DFT results

Compound, System, Theory, Remark, ¹⁷O quadrupole coupling C_Q (eQV_zz/h) [MHz]
amorphous InGaZnO4, "O atom (bonded to 2 Ga and 1 Zn; 3.81 Å from the defect) at interstitial H (charge -1; as H on metal; nearest metals In at 1.9 Å, In at 2.2 Å, Ga at 2.6 Å, Ga at 2.6 Å and Zn at 2.8 Å)", LAK on r2SCAN geometries, such values missed their lab check; a learned potential made the glass; usually not the lowest form at this charge, 4.77